First-principles data

The reaction Al-O + CH3OH → Al-OCH3 + H-O of one molecule with one Al-O bond in a-LaAlO₃ (at one 1.78 Å bond picked for a low transition state and for a low product, with the attacked Al bonded to 4 O, and the leaving O to 3 Al and 1 La at angles of 91°, 92° and 175° to the bond, with the molecule beside it, before it reacts) was studied in r2SCAN+rVV10 (remark: a learned potential made the glass), where its distance of the departing oxygen atom from the attacked aluminum atom equals 1.86 angstrom, its Al–O_mol distance at the attacked Al equals 2.02 angstrom, its distance between the O of the molecule and the transferred H equals 0.99 angstrom and its distance between the leaving-group oxygen and the transferring hydrogen equals 2.47 angstrom.